Formula	Case	Functional	Remark	(+4/+3) charge transition level above the VBM of In0.5Ga0.5As [eV]
missing oxygen atom with 2 added hydrogen atoms near the interface of Al2O3 with the cation-terminated In0.5Ga0.5As(001) substrate	depth 0.1 Å in In0.5Ga0.5As from interface 1, upper cation-terminated In0.5Ga0.5As(001)/Al2O3 interface	r2SCAN	one site in one model; a metastable level in HSE06; the passivant doesn't stay bonded at the defect; the same calculation in HSE06 missed its lab check	0.02